r2SCAN molecular dynamics predicts that one impact of a neutral 50 eV Ar atom on α-cristobalite SiO2(101) with 4.9 F per nm² (incident along the normal, aimed at a point 0.1 Å from the highest Si atom, on a line that passes 0.72 Å from F 1.3 Å above the top and 0.10 Å from Si 0.1 Å below the top, slab at 0 K, depths below the host's highest atom, negative above it) (remark: one trajectory, not a mean) has a projectile–nearest-atom separation at 0.8 fs of 3.23 Å, a projectile–nearest-atom separation at 5 fs of 2.60 Å, a projectile–nearest-atom separation at 9.2 fs of 1.99 Å, a projectile–nearest-atom separation at 13.5 fs of 1.52 Å, a projectile–nearest-atom separation at 16.1 fs of 1.44 Å and a projectile–nearest-atom separation at 19.2 fs of 1.63 Å.